DFT results

Calculations on the (010) surface plane of PbK₂SeTe (P2₁/m, #11) (film 11.3 angstroms in thickness) with HSE06 hybrid DFT yield a theoretical VBM–CBM gap of 1.9 eV. With TM, we obtain for La2Pd2Sn (P4/mbm) a theoretical VBM–CBM gap of 0.0 eV.